Calculated properties

Calculations on a single phosphorus solute atom on a substitutional site 1.8 Å below the (100) surface of copper with BEEF-vdW on rescaled rev-vdW-DF2 geometries (remark: the same calculation in rev-vdW-DF2 missed its lab check on pure metals) yield a substitution energy (P taken from gaseous PH3 minus 3/2 H2, Cu returned to solid Cu) of 0.18 eV and a segregation energy (from the like site 5.4 Å deep, negative if this site is favored) of 0.18 eV.
With RPBE on rescaled rev-vdW-DF2 geometries, we obtain for substitutional Pd at a top-layer Al site of the Al/Sc-terminated Al3Sc(111) surface (remark: the same calculation in rev-vdW-DF2 missed its lab check on pure metals) a substitution energy (Pd taken from solid Pd, Al returned to solid Al) of -0.66 eV and a segregation energy (from the like site 4.9 Å deep, negative if this site is favored) of 0.25 eV.